Simulation summary

crystal & system & method & remark & stable charge state across the Si$_{0.5}$Ge$_{0.5}$ band gap [e] \\
\hline
regular Si-Si bond with added 2 F near the interface of SiO2 on relaxed Si0.5Ge0.5(001) & 0.7 Å into the Si0.5Ge0.5 from interface 2 & HISS & one site in one model; shallow levels aren't counted & 0.00 \\